monoclinic W4CuAgGa2 [Pm, No. 6]; PET-OMat-S (machine-learned potential); heat of formation: 0.17 eV per atom
trigonal Ti5Mo [P-3m1, No. 164]; r²SCAN; heat of formation: 0.04 eV per atom
orthorhombic AgNa2AsS4 [Pmn2_1, No. 31]; PET-OMat-S (machine-learned potential); heat of formation: -0.52 eV per atom
monoclinic ScInTa2O8 [P2, No. 3]; mBEEF (remark: doubtful: it includes the strain energy of another functional's geometry); heat of formation: -3.00 eV per atom
Pb2Hg2STe3 [C2/m]; GGA-PBEsol; heat of formation: -0.19 eV per atom
triclinic C22H25Br2NO2S2Pb [P-1, No. 2]; GGA-PBEsol (remark: doubtful: it includes the strain energy of another functional's geometry); heat of formation: -0.06 eV per atom
rhombohedral NbSi4C5 [R3m, No. 160]; MACE-MPA-0 (machine-learned potential); heat of formation: -0.13 eV per atom
tetragonal Ta2AuAl [I4/mmm, No. 139]; vdW-DF3-opt1; heat of formation: -0.24 eV per atom
Zr3Te2Se [C2/m]; r2SCAN+D3(BJ); heat of formation: -1.15 eV per atom
rhombohedral Sb4Te3 [R-3m, No. 166]; r2SCAN+D3(BJ); heat of formation: -0.09 eV per atom
cubic Pd3Ge [Fm-3m, No. 225]; PET-OMat-S (machine-learned potential); heat of formation: -0.32 eV per atom
monoclinic Zn4AtI7 [Cm, No. 8]; DFT-LDA; heat of formation: -0.81 eV per atom
hexagonal Y3Ni2CuAl3 [P-62m, No. 189]; OFR2 (remark: doubtful: it includes the strain energy of another functional's geometry); heat of formation: -0.56 eV per atom
hexagonal HfZr5S6 [P-62m, No. 189]; r2SCAN+D3(BJ); heat of formation: -1.65 eV per atom
cubic Ag3Ge [Pm-3m, No. 221]; RPA@r2SCAN; heat of formation: 0.16 eV per atom
MnRhNi6 [Fmmm]; MACE-MPA-0 (machine-learned potential); heat of formation: -0.04 eV per atom
orthorhombic Ru2NiAgAl6 [Amm2, No. 38]; DFT-LDA (remark: doubtful: it includes the strain energy of another functional's geometry); heat of formation: -0.48 eV per atom
tetragonal Ba6MgCu [I4/mmm, No. 139]; GGA-PBEsol; heat of formation: 0.05 eV per atom
trigonal YFe2O6 [P-31m, No. 162]; WC (remark: doubtful: it includes the strain energy of another functional's geometry); heat of formation: -1.95 eV per atom
rhombohedral TiSn2Se6 [R-3, No. 148]; MACE-MPA-0 (machine-learned potential) (remark: doubtful: it includes the strain energy of another functional's geometry); heat of formation: -0.55 eV per atom
monoclinic HfTaNb2W4 [C2/m, No. 12]; PET-OMat-S (machine-learned potential); heat of formation: 0.03 eV per atom
tetragonal BeMg3S4 [I-42m, No. 121]; vdW-DF2; heat of formation: -1.62 eV per atom
PdCu2Si [I-4m2]; PET-OMat-S (machine-learned potential); heat of formation: -0.22 eV per atom
Fe2Al3Sn [Fd-3m]; r²SCAN; heat of formation: 0.13 eV per atom
BaCaAg2As2 [P-3m1]; HSE; heat of formation: -0.89 eV per atom
trigonal MgCd5S2Te4 [P3m1, No. 156]; DFT-LDA; heat of formation: -0.52 eV per atom
tetragonal ZrIr2SiGe [I4mm, No. 107]; GGA-PBEsol; heat of formation: -0.76 eV per atom
tetragonal tungsten dibromide dioxide [P4/mmm, No. 123]; GGA-PBEsol; heat of formation: -1.54 eV per atom [measured: WO2Br2 (phase not stated): formation enthalpy = -710.4 kJ/mol (single crystal)]
LiGe2P3 [Imm2]; MS2 (remark: doubtful: it includes the strain energy of another functional's geometry); heat of formation: -0.21 eV per atom
MgNbFe2 [Fm-3m]; RPA@PBEsol (remark: doubtful: it includes the strain energy of another functional's geometry); heat of formation: 0.18 eV per atom
monoclinic Ru4CoIr7 [C2, No. 5]; MACE-MPA-0 (machine-learned potential); heat of formation: 0.00 eV per atom
monoclinic ZnPb2SnTe4 [P2/m, No. 10]; r²SCAN; heat of formation: -0.34 eV per atom